First-principles data

gupeiite (Fe3Si), (110) slab, 7.9 Å film by DFT (PBE) → E_vac − EF 4.75 eV